## CdZnAl₄O₈ (space group R3m)
r²SCAN results
density: 4.874 g/cm³
mean distance to the nearest neighbour: 1.882 Å
lattice constant a: 5.792 Å
lattice constant c: 14.55 Å
mean distance from the Al site to its first shell of neighbours: 1.926 Å